[AM05] tetragonal PtAg2In in #119: formation energy per atom = -0.18 eV atom⁻¹
[DFT-r2SCAN] cubic Cs2KAlCl6 in #225: formation energy per atom = -2.15 eV atom⁻¹
[rVV10] tetragonal Cd4Cl3FAt4 in #121: formation energy per atom = -0.86 eV atom⁻¹
[vdW-DF-cx] tetragonal Y2MoO6 in #121 (remark: doubtful: it includes the strain energy of another functional's geometry): formation energy per atom = -3.21 eV atom⁻¹
[PBEsol+D3(BJ)] trigonal HgZn5S5Se in #156 (remark: doubtful: it includes the strain energy of another functional's geometry): formation energy per atom = -0.70 eV atom⁻¹
[SevenNet-0 (machine-learned potential)] orthorhombic CsInBr3 in #44: formation energy per atom = -1.37 eV atom⁻¹
[r2SCAN+rVV10] hexagonal Y3PtZn3Si2 in #189 (remark: doubtful: it includes the strain energy of another functional's geometry): formation energy per atom = -0.85 eV atom⁻¹
[DFT-r2SCAN] tetragonal Pb2CuZnO4 in #123: formation energy per atom = -0.97 eV atom⁻¹
[DFT-PBEsol] tetragonal Be2Mg2STe3 in #115: formation energy per atom = -0.60 eV atom⁻¹
[DFT-HSE06] TaNi2Al in Fm-3m: formation energy per atom = -0.49 eV atom⁻¹
[SevenNet-l3i5 (machine-learned potential)] tetragonal Ta2Ru in #139: formation energy per atom = -0.34 eV atom⁻¹
[PET-OMAD-S (machine-learned potential)] rhombohedral Pb3Hg2Se2Te3 in #160: formation energy per atom = -0.29 eV atom⁻¹
[optB86b-vdW] orthorhombic Ca2Al3 in #43: formation energy per atom = -0.30 eV atom⁻¹
[rev-vdW-DF2] rhombohedral Pb7S2SeTe4 in #160 (remark: doubtful: it includes the strain energy of another functional's geometry): formation energy per atom = -0.49 eV atom⁻¹
[DFT-HSE06] trigonal Nb5MoC3N3 in #156: formation energy per atom = -0.82 eV atom⁻¹
[DFT-r2SCAN] cubic Cs4AuCl3 in #221: formation energy per atom = -1.76 eV atom⁻¹